Computed values

With r²SCAN, we obtain for Y₃Cu₄Si₂ (P6̄2m, No. 189) a Drude plasma energy ħΩ_p of 3.79 eV, a r.m.s. Fermi speed of 4.59 ×10⁵ m/s, a product of resistivity and mean free path of 16.4 ×10⁻¹⁶ Ω m², a plasma frequency along the direction where it is lowest of 3.42 eV, a ħω_p (max) of 4.44 eV and a resistivity–mean free path product along the best axis of 11.2 ×10⁻¹⁶ Ω m².

Calculations on Ba2GaSbN (P21/m) with r2SCAN+rVV10 yield a Drude plasma energy ħΩ_p of 2.14 eV, a r.m.s. Fermi speed of 3.54 ×10⁵ m/s, a product of resistivity and mean free path of 40.9 ×10⁻¹⁶ Ω m², a plasma frequency along the direction where it is lowest of 1.01 eV, a ħω_p (max) of 3.17 eV and a resistivity–mean free path product along the best axis of 18.7 ×10⁻¹⁶ Ω m².

Calculations on Pt₁₂Al₃Sb (P4/mmm, No. 123) with r²SCAN yield a Drude plasma energy ħΩ_p of 2.34 eV, a r.m.s. Fermi speed of 2.73 ×10⁵ m/s, a product of resistivity and mean free path of 26.8 ×10⁻¹⁶ Ω m², a plasma frequency along the direction where it is lowest of 1.26 eV, a ħω_p (max) of 2.73 eV and a resistivity–mean free path product along the best axis of 20.4 ×10⁻¹⁶ Ω m².

With r²SCAN, we obtain for TiNb₂Mn (I4/mmm, No. 139) a Drude plasma energy ħΩ_p of 4.85 eV, a r.m.s. Fermi speed of 4.27 ×10⁵ m/s, a product of resistivity and mean free path of 9.62 ×10⁻¹⁶ Ω m², a plasma frequency along the direction where it is lowest of 3.28 eV, a ħω_p (max) of 5.47 eV and a resistivity–mean free path product along the best axis of 7.57 ×10⁻¹⁶ Ω m².